compound	space group	theory	G_H [GPa]	Young's modulus E in the Hill approximation [GPa]	elastic stiffness coefficient c11 [GPa]	elastic stiffness coefficient c12 [GPa]	elastic stiffness coefficient c13 [GPa]	elastic stiffness coefficient c33 [GPa]
ScMo2Si2	P4/mbm	PET-MAD-S 1.6 (machine-learned potential)	101.8	255.6	306.4	104.4	105.4	327.5
AlIn₂La	P4/mmm, no. 123	PET-OMAD-S (machine-learned potential)	28.96	75.75	90.52	58.67	50.61	90.94